Computed values

Formula	Case	Theory	Smallest bonded Ir–Ir distance [angstrom]	Longest Ir–Ir bond length [angstrom]	Ir–O bond length to the adsorbate [angstrom]
adsorbate-free Ir(111)	surface Ir atom (bonded to 9 Ir, and to O of the adsorbate; 0.1 Å above the adsorbate-free surface's top heavy atom) beside intact adsorbed acetic acid, areal coverage of 0.98 per square nanometer	r²SCAN+rVV10	2.71	2.74	2.14